First-principles data

According to RPBE on rescaled r2SCAN geometries, a free-standing (110) slab, 1.84 nm thick, of CuAl2 (copper dialuminide) [I4/mcm, no. 140] (atomic layers: 17, termination: Al on both faces, as-cut spacing to next Al layer: 1.35 Å, adsorbate: ordered N on top face, coverage: 4.9 atoms/nm², temperature: 300 K, transport direction: [001]) (remark: not checked against measurements) has a G_ball/W (ΔEF = -0.2 eV) of 15.0 G₀/nm, a G_ball/W (ΔEF = -0.1 eV) of 15.5 G₀/nm, a G_ball/W (ΔEF = +0.1 eV) of 14.3 G₀/nm and a G_ball/W (ΔEF = +0.2 eV) of 14.2 G₀/nm.
According to PBEsol + non-self-consistent spin-orbit coupling on rescaled r2SCAN geometries, a free-standing (0001) slab, 0.99 nm thick, of WC (tungsten carbide) [P-6m2, no. 187] (7 atomic layers, W-terminated on both sides, T = 300 K, transport along [11-20]) (remark: not checked against measurements) has a G_ball/W (ΔEF = -0.2 eV) of 7.01 G₀/nm, a G_ball/W (ΔEF = -0.1 eV) of 7.01 G₀/nm, a G_ball/W (ΔEF = +0.1 eV) of 6.56 G₀/nm and a G_ball/W (ΔEF = +0.2 eV) of 6.10 G₀/nm.
At the r²SCAN level, a free-standing 0.64 nm thick (100) film of TiN [Fm-3m] (3 atomic layers, with 5.6 F atoms/nm² adsorbed in an ordered layer on the top face, 300 K, current along [001]) (remark: not checked against measurements) shows a G_ball/W (ΔEF = -0.2 eV) of 7.07 G₀/nm, a G_ball/W (ΔEF = -0.1 eV) of 6.87 G₀/nm, a G_ball/W (ΔEF = +0.1 eV) of 6.94 G₀/nm and a G_ball/W (ΔEF = +0.2 eV) of 7.89 G₀/nm.
According to PBEsol on rescaled r2SCAN geometries, a free-standing (100) slab, 3.08 nm thick, of Ir (iridium) [Fm-3m, no. 225] (16 ML, T = 300 K, I ∥ [001]) (remark: not checked against measurements) has a G_ball/W (ΔEF = -0.2 eV) of 66.5 G₀/nm, a G_ball/W (ΔEF = -0.1 eV) of 68.1 G₀/nm, a G_ball/W (ΔEF = +0.1 eV) of 70.6 G₀/nm and a G_ball/W (ΔEF = +0.2 eV) of 70.0 G₀/nm.
According to RPBE on rescaled r2SCAN geometries, a free-standing (001) slab, 1.17 nm thick, of MoSi2 (molybdenum disilicide) [I4/mmm, no. 139] (atomic layers: 9, termination: Si on Mo (both surfaces), as-cut outer layer spacing: 1.29 Å, adsorbate: H (ordered, top surface), coverage: 9.7 atoms/nm², temperature: 300 K, current direction: [110]) (remark: not checked against measurements) has a G_ball/W (ΔEF = -0.2 eV) of 5.33 G₀/nm, a G_ball/W (ΔEF = -0.1 eV) of 5.21 G₀/nm, a G_ball/W (ΔEF = +0.1 eV) of 5.65 G₀/nm and a G_ball/W (ΔEF = +0.2 eV) of 5.50 G₀/nm.
According to r²SCAN, a free-standing (10-10) slab, 2.35 nm thick, of Ru (ruthenium) [P6_3/mmc, no. 194] (20 atomic layers thick, both Ru surface layers 0.78 Å above the subsurface layer as cut, current in the [0001] direction at 300 K) (remark: not checked against measurements; magnetic here, unlike the bulk, perhaps spuriously; functionals differ widely on its moments) has a G_ball/W (ΔEF = -0.2 eV) of 36.2 G₀/nm, a G_ball/W (ΔEF = -0.1 eV) of 34.0 G₀/nm, a G_ball/W (ΔEF = +0.1 eV) of 32.2 G₀/nm and a G_ball/W (ΔEF = +0.2 eV) of 31.9 G₀/nm.
At the RPBE on rescaled r2SCAN geometries level, a free-standing (110) slab, 1.9 nm thick, of RuAl (ruthenium aluminide) [Pm-3m, no. 221] (9 atomic layers thick, top surface covered by an ordered hydrogen overlayer at 7.9 atoms nm⁻², T = 300 K, current ∥ [1-10]) (remark: not checked against measurements; a slightly lower magnetic state may exist) shows a ballistic conductance normalised to width of 20.6 G₀/nm, a ballistic conductance normalised to cross-sectional area of 0.830 ×10¹⁵ S/m², a ratio of ballistic conductance per cross-sectional area to that of the bulk of 0.625 and an electrical conductivity normalized to the bulk value for the same constant relaxation time of 0.514.
At the PBEsol + non-self-consistent spin-orbit coupling on rescaled r2SCAN geometries level, a free-standing 2.97 nm thick (101) film of WSi2 [I4/mmm] (30 atomic layers, both faces Si-terminated and cut 0.99 Å above the next W layer, 300 K, current along [1-1-1]) (remark: not checked against measurements) shows a ballistic conductance normalised to width of 8.97 G₀/nm, a ballistic conductance normalised to cross-sectional area of 0.234 ×10¹⁵ S/m², a ratio of ballistic conductance per cross-sectional area to that of the bulk of 1.43 and an electrical conductivity normalized to the bulk value for the same constant relaxation time of 0.652.
According to r²SCAN, a free-standing (111) slab, 0.93 nm thick, of NiSi2 (nickel disilicide) [Fm-3m, no. 225] (9 atomic layers thick, terminated on each side by Si 0.78 Å above the next Ni plane before relaxation, current in the [10-1] direction at 300 K) (remark: not checked against measurements) has a ballistic conductance normalised to width of 6.05 G₀/nm, a ballistic conductance normalised to cross-sectional area of 0.503 ×10¹⁵ S/m², a ratio of ballistic conductance per cross-sectional area to that of the bulk of 0.913 and an electrical conductivity normalized to the bulk value for the same constant relaxation time of 0.969.
According to r²SCAN, a free-standing (100) slab, 0.66 nm thick, of Ta (tantalum) [Im-3m, no. 229] (4 ML, T = 300 K, I ∥ [011]) (remark: not checked against measurements) has a ballistic conductance normalised to width of 5.78 G₀/nm, a ballistic conductance normalised to cross-sectional area of 0.677 ×10¹⁵ S/m², a ratio of ballistic conductance per cross-sectional area to that of the bulk of 0.398 and an electrical conductivity normalized to the bulk value for the same constant relaxation time of 0.259.
At the PBEsol on rescaled r2SCAN geometries level, a free-standing (0001) slab, 1.75 nm thick, of MoP (molybdenum phosphide) [P-6m2, no. 187] (thickness 11 atomic layers, two Mo-terminated surfaces, plus an ordered top-side O adlayer, areal density 5.5 at./nm², T = 300 K, I ∥ [11-20]) (remark: not checked against measurements) shows a G_ball/W (ΔEF = -0.2 eV) of 12.0 G₀/nm, a G_ball/W (ΔEF = -0.1 eV) of 11.6 G₀/nm, a G_ball/W (ΔEF = +0.1 eV) of 11.6 G₀/nm and a G_ball/W (ΔEF = +0.2 eV) of 11.4 G₀/nm.
According to r²SCAN, a free-standing (0001) slab, 2.16 nm thick, of TaN (tantalum nitride) [P-6m2, no. 187] (15 atomic layers, Ta-terminated on both sides, T = 300 K, transport along [11-20]) (remark: not checked against measurements; magnetic here, unlike the bulk, perhaps spuriously; functionals differ widely on its moments; another spin state competes) has a ballistic conductance normalised to width of 6.89 G₀/nm, a ballistic conductance normalised to cross-sectional area of 0.247 ×10¹⁵ S/m², a ratio of ballistic conductance per cross-sectional area to that of the bulk of 6.90, an electrical conductivity normalized to the bulk value for the same constant relaxation time of 6.84 and a majority-spin fraction of the ballistic conductance of 19 %.
According to RPBE on rescaled r2SCAN geometries, a free-standing (111) slab, 0.87 nm thick, of TiSi2 (titanium disilicide) [Fddd, no. 70] (14-atomic-layer slab, Si termination on both sides, each truncated 0.28 Å above the underlying Si layer, current in the [10-1] direction at 300 K, axes chosen so that a < b < c) (remark: not checked against measurements; partly reconstructed from the ideal cut) has a ballistic conductance normalised to width of 4.54 G₀/nm, a ballistic conductance normalised to cross-sectional area of 0.401 ×10¹⁵ S/m², a ratio of ballistic conductance per cross-sectional area to that of the bulk of 0.697 and an electrical conductivity normalized to the bulk value for the same constant relaxation time of 0.384.
According to PBEsol on rescaled r2SCAN geometries, a free-standing (010) slab, 1.17 nm thick, of NiSi (nickel monosilicide) [Pnma, no. 62] (7 atomic layers thick, top surface covered by an ordered fluorine overlayer at 3.5 atoms nm⁻², T = 300 K, current ∥ [100]) (remark: not checked against measurements) has a ballistic conductance normalised to width of 7.87 G₀/nm, a ballistic conductance normalised to cross-sectional area of 0.523 ×10¹⁵ S/m², a ratio of ballistic conductance per cross-sectional area to that of the bulk of 0.800, an electrical conductivity normalized to the bulk value for the same constant relaxation time of 0.535 and a ballistic conductance relative to the clean film along the same crystal direction of 0.872.
According to PBEsol on rescaled r2SCAN geometries, a free-standing (111) slab, 1.27 nm thick, of CoSi (cobalt monosilicide) [P2_13, no. 198] (asymmetric slab of 20 atomic layers, Co-terminated top surface cut 0.71 Å above the next Si layer, T = 300 K, transport along [10-1]) (remark: not checked against measurements; functionals differ widely on its moments) has a G_ball/W (ΔEF = -0.2 eV) of 3.64 G₀/nm, a G_ball/W (ΔEF = -0.1 eV) of 3.05 G₀/nm, a G_ball/W (ΔEF = +0.1 eV) of 2.54 G₀/nm and a G_ball/W (ΔEF = +0.2 eV) of 2.48 G₀/nm.
According to PBEsol on rescaled r2SCAN geometries, a free-standing (110) slab, 0.67 nm thick, of W (tungsten) [Im-3m, no. 229] (3 atomic layers thick, top surface covered by an ordered oxygen overlayer at 7 atoms nm⁻², T = 300 K, current ∥ [001]) (remark: not checked against measurements) has a ballistic conductance normalised to width of 8.06 G₀/nm, a ballistic conductance normalised to cross-sectional area of 0.933 ×10¹⁵ S/m², a ratio of ballistic conductance per cross-sectional area to that of the bulk of 0.943, an electrical conductivity normalized to the bulk value for the same constant relaxation time of 0.587 and a ballistic conductance relative to the clean film along the same crystal direction of 0.649.
According to RPBE on rescaled r2SCAN geometries, a free-standing (0001) slab, 1.08 nm thick, of Os (osmium) [P6_3/mmc, no. 194] (5 ML, T = 300 K, I ∥ [1-100]) (remark: not checked against measurements) has a ballistic conductance normalised to width of 21.7 G₀/nm, a ballistic conductance normalised to cross-sectional area of 1.54 ×10¹⁵ S/m², a ratio of ballistic conductance per cross-sectional area to that of the bulk of 1.38 and an electrical conductivity normalized to the bulk value for the same constant relaxation time of 1.08.
At the RPBE on rescaled PBEsol geometries level, a free-standing (110) slab, 0.2 nm thick, of CoAl (cobalt aluminide) [Pm-3m, no. 221] (thickness 1 ML, temperature 300 K, current direction [1-10]) (remark: not checked against measurements) shows a G_ball/W (ΔEF = -0.2 eV) of 4.30 G₀/nm, a G_ball/W (ΔEF = -0.1 eV) of 4.42 G₀/nm, a G_ball/W (ΔEF = +0.1 eV) of 4.57 G₀/nm and a G_ball/W (ΔEF = +0.2 eV) of 4.52 G₀/nm.
At the RPBE on rescaled r2SCAN geometries level, a free-standing (001) slab, 0.75 nm thick, of TiSi (titanium monosilicide) [Pnma, no. 62] (12 atomic planes, Si/Ti termination top and bottom, bulk-truncated distance to the next Si/Ti layer 1.13 Å, 300 K, I ∥ [010]) (remark: not checked against measurements; very sensitive to the Fermi level) shows a ballistic conductance normalised to width of 2.96 G₀/nm, a ballistic conductance normalised to cross-sectional area of 0.304 ×10¹⁵ S/m², a ratio of ballistic conductance per cross-sectional area to that of the bulk of 1.20 and an electrical conductivity normalized to the bulk value for the same constant relaxation time of 0.753.
At the RPBE on rescaled r2SCAN geometries level, a free-standing (100) slab, 0.5 nm thick, of TaP (tantalum phosphide) [I4_1md, no. 109] (3 ML, T = 300 K, I ∥ [001]) (remark: not checked against measurements) shows a G_ball/W (ΔEF = -0.2 eV) of 1.61 G₀/nm, a G_ball/W (ΔEF = -0.1 eV) of 1.56 G₀/nm, a G_ball/W (ΔEF = +0.1 eV) of 1.42 G₀/nm and a G_ball/W (ΔEF = +0.2 eV) of 1.56 G₀/nm.
According to RPBE on rescaled r2SCAN geometries, a free-standing (100) slab, 0.4 nm thick, of Al (aluminum) [Fm-3m, no. 225] (2 ML, T = 300 K, I ∥ [001]) (remark: not checked against measurements) has a G_ball/W (ΔEF = -0.2 eV) of 8.54 G₀/nm, a G_ball/W (ΔEF = -0.1 eV) of 8.55 G₀/nm, a G_ball/W (ΔEF = +0.1 eV) of 9.17 G₀/nm and a G_ball/W (ΔEF = +0.2 eV) of 9.61 G₀/nm.
According to r²SCAN, a free-standing (110) slab, 0.72 nm thick, of Al3Sc (scandium trialuminide) [Pm-3m, no. 221] (thickness 5 atomic layers, two Al-terminated surfaces, plus an ordered top-side H adlayer, areal density 4.2 at./nm², T = 300 K, I ∥ [1-10]) (remark: not checked against measurements) has a ballistic conductance normalised to width of 5.13 G₀/nm, a ballistic conductance normalised to cross-sectional area of 0.550 ×10¹⁵ S/m², a ratio of ballistic conductance per cross-sectional area to that of the bulk of 0.962, an electrical conductivity normalized to the bulk value for the same constant relaxation time of 0.673 and a ballistic conductance relative to the clean film along the same crystal direction of 0.843.
According to PBEsol on rescaled r2SCAN geometries, a free-standing 2.23 nm thick (110) film of Mo [Im-3m] (10 atomic layers, 300 K, current along [1-1-1]) (remark: not checked against measurements) has a G_ball/W (ΔEF = -0.2 eV) of 36.5 G₀/nm, a G_ball/W (ΔEF = -0.1 eV) of 37.0 G₀/nm, a G_ball/W (ΔEF = +0.1 eV) of 40.4 G₀/nm and a G_ball/W (ΔEF = +0.2 eV) of 43.7 G₀/nm.
At the PBEsol + non-self-consistent spin-orbit coupling on rescaled r2SCAN geometries level, a free-standing (001) slab, 0.4 nm thick, of Mo2N (dimolybdenum nitride) [I4_1/amd, no. 141] (6 atomic layers, 300 K, current along the less conductive in-plane <100> axis) (remark: not checked against measurements) shows a G_ball/W (ΔEF = -0.2 eV) of 1.68 G₀/nm, a G_ball/W (ΔEF = -0.1 eV) of 1.24 G₀/nm, a G_ball/W (ΔEF = +0.1 eV) of 2.41 G₀/nm and a G_ball/W (ΔEF = +0.2 eV) of 2.35 G₀/nm.
According to RPBE on rescaled r2SCAN geometries, a free-standing 0.49 nm thick (110) film of ZrN [Fm-3m] (3 atomic layers, 300 K, current along [001]) (remark: not checked against measurements) has a ballistic conductance normalised to width of 3.49 G₀/nm, a ballistic conductance normalised to cross-sectional area of 0.552 ×10¹⁵ S/m², a ratio of ballistic conductance per cross-sectional area to that of the bulk of 0.536, an electrical conductivity normalized to the bulk value for the same constant relaxation time of 0.243 and a majority-spin fraction of the ballistic conductance of 46 %.
According to PBEsol on rescaled r2SCAN geometries, a free-standing 3.99 nm thick (111) film of CoSi2 [Fm-3m] (39 atomic layers, both faces Si-terminated and cut 0.77 Å above the next Co layer, 300 K, current along [1-21]) (remark: not checked against measurements) has a G_ball/W (ΔEF = -0.2 eV) of 41.6 G₀/nm, a G_ball/W (ΔEF = -0.1 eV) of 39.6 G₀/nm, a G_ball/W (ΔEF = +0.1 eV) of 36.8 G₀/nm and a G_ball/W (ΔEF = +0.2 eV) of 34.3 G₀/nm.
According to RPBE on rescaled r2SCAN geometries, a free-standing 0.59 nm thick (001) film of NbAs [I41md] (4 atomic layers, unlike faces with the top one Nb-terminated, with 8.3 N atoms/nm² adsorbed in an ordered layer on the top face, 300 K, current along the more conductive in-plane <100> axis) (remark: not checked against measurements) has a G_ball/W (ΔEF = -0.2 eV) of 6.19 G₀/nm, a G_ball/W (ΔEF = -0.1 eV) of 6.98 G₀/nm, a G_ball/W (ΔEF = +0.1 eV) of 4.59 G₀/nm and a G_ball/W (ΔEF = +0.2 eV) of 3.64 G₀/nm.
According to RPBE on rescaled r2SCAN geometries, a free-standing 1.76 nm thick (111) film of Rh [Fm-3m] (8 atomic layers, with 8 F atoms/nm² adsorbed in an ordered layer on the top face, 300 K, current along [1-21]) (remark: not checked against measurements) has a G_ball/W (ΔEF = -0.2 eV) of 37.5 G₀/nm, a G_ball/W (ΔEF = -0.1 eV) of 36.6 G₀/nm, a G_ball/W (ΔEF = +0.1 eV) of 34.7 G₀/nm and a G_ball/W (ΔEF = +0.2 eV) of 35.2 G₀/nm.
At the PBEsol + non-self-consistent spin-orbit coupling on rescaled r2SCAN geometries level, a free-standing (110) slab, 0.94 nm thick, of Nb (niobium) [Im-3m, no. 229] (4 ML, T = 300 K, I ∥ [1-1-1]) (remark: not checked against measurements) shows a ballistic conductance normalised to width of 16.2 G₀/nm, a ballistic conductance normalised to cross-sectional area of 1.35 ×10¹⁵ S/m², a ratio of ballistic conductance per cross-sectional area to that of the bulk of 0.704 and an electrical conductivity normalized to the bulk value for the same constant relaxation time of 0.591.
According to PBEsol on rescaled r2SCAN geometries, a free-standing (111) slab, 0.46 nm thick, of TiAl (titanium aluminide) [P4/mmm, no. 123] (slab of 2 atomic layers, T = 300 K, current in the [1-10] direction, Miller indices based on the 4-atom cell) (remark: not checked against measurements; a lower magnetic state may have been missed) has a G_ball/W (ΔEF = -0.2 eV) of 5.03 G₀/nm, a G_ball/W (ΔEF = -0.1 eV) of 5.15 G₀/nm, a G_ball/W (ΔEF = +0.1 eV) of 4.59 G₀/nm and a G_ball/W (ΔEF = +0.2 eV) of 5.36 G₀/nm.
At the RPBE on rescaled r2SCAN geometries level, a free-standing (100) slab, 1.22 nm thick, of PtAl [P2_13, no. 198] (10-atomic-layer slab, Al/Pt termination on both sides, each cleaved 0.92 Å above the next Al/Pt layer, in-plane current along the more conductive <100> direction at 300 K) (remark: not checked against measurements) shows a ballistic conductance normalised to width of 5.22 G₀/nm, a ballistic conductance normalised to cross-sectional area of 0.327 ×10¹⁵ S/m², a ratio of ballistic conductance per cross-sectional area to that of the bulk of 1.41 and an electrical conductivity normalized to the bulk value for the same constant relaxation time of 1.39.
According to RPBE on rescaled r2SCAN geometries, a free-standing 0.73 nm thick (110) film of Au [Fm-3m] (5 atomic layers, 300 K, current along [001]) (remark: not checked against measurements) has a G_ball/W (ΔEF = -0.2 eV) of 6.53 G₀/nm, a G_ball/W (ΔEF = -0.1 eV) of 6.77 G₀/nm, a G_ball/W (ΔEF = +0.1 eV) of 7.15 G₀/nm and a G_ball/W (ΔEF = +0.2 eV) of 7.33 G₀/nm.